Simulation summary

DFT-r2SCAN run on orthorhombic NaMo₂O₆ in Cmcm finished: density = 4.54 g/cm³, energy above competing phases = 62 meV/atom, cohesive energy = 5.37 eV/atom, states at Fermi level = 0.15 per eV per atom
r²SCAN+rVV10 run on orthorhombic ordered InSb₀.₇₅P₀.₂₅ in Pmm2 finished: bulk modulus = 50 GPa
DFT-r2SCAN run on tetragonal Sc₂FeRh₄SiB₂ in P4/mbm finished: density = 8.17 g/cm³, energy above competing phases = -4 meV/atom, cohesive energy = 6.04 eV/atom, states at Fermi level = 0.17 per eV per atom
PBEsol+DMFT at 600 K, paramagnetic run on Ca2RuO3Cl in Pc, double counting: following, kelvin: 600 finished: gap of the paramagnet by DMFT = 0.0 eV, mass enhancement by DMFT = 2.6, electronic heat capacity coefficient γ by DMFT, per formula unit = 42.1 mJ/(mol K²), paramagnet's largest lasting local moment along one axis by DMFT = 0.7 μB, largest instantaneous local moment along one axis by DMFT = 1.38 μB
DFT-r2SCAN run on MnFeBeSi in I-4m2 finished: bulk modulus = 182 GPa
r²SCAN+rVV10 run on CuZrCl6 in C2 finished: volume = 25.0 Å³ per atom
DFT-r2SCAN run on orthorhombic Cs₂GaAlH₄ in Pmma finished: density = 3.28 g/cm³, energy above competing phases = 22 meV/atom, cohesive energy = 2.43 eV/atom
r²SCAN+rVV10 run on monoclinic KTh₂SbTe₃ in Cc finished: net moment = 0.00 μB per atom
DFT-r2SCAN run on Er2Re2BeSi3 in Cmcm finished: density = 10.20 g/cm³, energy above competing phases = 416 meV/atom, states at Fermi level = 0.32 per eV per atom
DFT-r2SCAN run on tetragonal MgNi in P4/mmm finished: density = 5.04 g/cm³, energy above competing phases = 57 meV/atom, cohesive energy = 3.27 eV/atom, states at Fermi level = 0.36 per eV per atom
r²SCAN+U run on tetragonal CoCrO(PO₄) in P4₁22 finished: volume = 10.9 Å³ per atom
DFT-r2SCAN run on tetragonal CoVO₄ in P4/nmm finished: energy of formation = -1.82 eV per atom